Calculated properties

r²SCAN+rVV10 gives the reaction O-H* + (O)2AlEt* → (O)3Al* + C2H6 (later ligand exchange; following O-H* + AlEt3 → O-AlEt2* + C2H6 and then O-H* + O-AlEt2* → (O)2AlEt* + C2H6; the grafted Al is bonded to two O of the surface) on amorphous SiO₂ with 4.1 OH/nm² (lateral cell area of 1.45 nm²) (remark: this method missed its lab check on barriers; may be largely strain; one patch of a glass that a learned potential made) an activation barrier of 1.29 eV.
RPBE//r²SCAN+rVV10 predicts that the reaction GeH3Cl(g) → GeH3* + Cl* (dissociative adsorption) at the two atoms of one dimer (bare Si and bare Si) on otherwise H-terminated Si(001)-(2×1) (lateral cell size 2.36 nm²) (remark: r2SCAN+rVV10 missed its lab check on barriers) has an activation barrier (from the adsorbed state) of 0.08 eV, a transition-state energy (relative to the separated reactants) of 0.10 eV and a reverse barrier of 2.22 eV.
r²SCAN+rVV10 gives the reaction GeCl2(g) + H* → GeHCl2* (insertion in a surface bond) at a surface Ge atom next to Si on H-saturated Si(001)-(2×1) surface (lateral cell size 2.36 nm²) (remark: not checked against measurements) an activation barrier (from the adsorbed state) of 1.18 eV, a transition-state energy (relative to the separated reactants) of 0.52 eV, a reverse barrier of 1.66 eV and an overall barrier (largest rise from any state to a later one) of 1.18 eV.